compound; symmetry; system; method; remark; result
hexagonal GaN; -; Vac_Ga-Si_Ga, net spin 1 μB at charge -1 and 0 μB at charge -2; DFT-HSE06; -; "mass-weighted displacement ΔQ between the charge states (-1/-2) 1.68 amu^½ Å; largest displacement of an atom between the charge states (-1/-2) 0.10 Å"
Ni₁ on 1.5% biaxially strained (tensile) graphene; -; -; transition-state theory on r²SCAN+rVV10; this method missed its lab check on barriers; "rate per path of hopping in the easiest direction (25 °C) 3.8e+07 s⁻¹; rate per path of hopping in the easiest direction (100 °C) 3.9e+08 s⁻¹; rate per path of hopping in the easiest direction (250 °C) 5.5e+09 s⁻¹; rate per path of hopping in the easiest direction (400 °C) 2.4e+10 s⁻¹"
wurtzite AlN; P63mc; Be on Al's site next to Be on Al's site, charge -1, spin 1/2, about Cs symmetry, nucleus: N with 4 Al at 1.88 to 1.91 Å, 2.89 Å from the atom with the most spin, mean of 2 alike; DFT-HSE06; -; "principal ¹⁴N hyperfine value (smallest in size) 1.58 MHz; principal ¹⁴N hyperfine value (middle in size) 1.62 MHz; principal ¹⁴N hyperfine value (largest in size) 7.11 MHz; core-polarization part of the isotropic ¹⁴N hyperfine coupling -1.65 MHz"
reaction Rh(EtCp)(cod)* → Rh(cod)* + (EtCp)* on Rh(100); -; cod: 1,5-cyclooctadiene; optB88-vdW//rev-vdW-DF2; "this method puts whole depositions too far uphill; an adsorbed state has a lower form, perhaps behind a barrier"; reaction energy (each species adsorbed separately) -2.59 eV